First-principles data

Calculations on the reaction Co(C5H5)* + H2 → CoH* + CpH on amorphous HfO2 with 6.7 OH per nm², carrying the product of O-H* + CoCp2 → O-Co(C5H5)* + CpH (1.19 nm² cell) with ωB97M-V//r²SCAN+rVV10 (remark: not checked against measurements; a spin crossing wasn't calculated; its electronic state is in doubt; one patch of a glass that a learned potential made; the precursor's own reaction is doubtful; the reference surface relaxed to a lower form) yield a transition-state energy (relative to the separated reactants) of 1.71 eV.
With transition-state theory on optB88-vdW//r²SCAN+rVV10, we obtain for bis(ethylcyclopentadienyl)ruthenium adsorbed on a full inhibitor layer of butylsilane (bound by SiH3(nBu) → SiC4H11* + ½ H2; 5.6 per nm²), less one molecule per cell, on pristine TiN(100) (cell footprint 1.78 nm², gas pressure set to 10 Pa) (remark: not checked against measurements; with estimated vibrations) a log10 of the equilibrium fractional coverage by the intact molecule, ignoring reactions (250 °C) of -7.1.
With transition-state theory on rev-vdW-DF2//r²SCAN+rVV10, we obtain for W(CO)6 adsorbed on a full inhibitor layer of butanethiol (bound by BuSH → C4H9S* + ½ H2; 6.1 per nm²) on clean (110) surface of tungsten (cell footprint 1.48 nm², gas pressure set to 10 Pa) (remark: not checked against measurements; with estimated vibrations) a log10 of the equilibrium fractional coverage by the intact molecule, ignoring reactions (250 °C) of -10.8.
Calculations on the reaction MoOCl4 → MoOCl4* (with its Mo=O added across a bond of the surface's Si, which opens) on α-cristobalite SiO2(101) with 4.9 OCH3 per nm² (1.63 nm² cell, gas at 10 Pa) with transition-state theory on ωB97M-V//r²SCAN+rVV10 (remark: r2SCAN+rVV10 missed its lab check on sticking probabilities; with estimated vibrations) yield a log10 of the rate constant of the reaction from the adsorbed state in s⁻¹ (250 °C) of -20.3.
With rev-vdW-DF2//r²SCAN+rVV10, we obtain for MoCl5 adsorbed on a full inhibitor layer of aniline (bound by aniline → C6H6N* + ½ H2; 3.3 per nm²), less one molecule per cell, on bare Ru(10-10) (0.92 nm² cell) (remark: not checked against measurements; its electronic state is in doubt; r2SCAN+rVV10's magnetism here may be an artefact) a molecular adsorption energy (negative if bound) of -2.82 eV.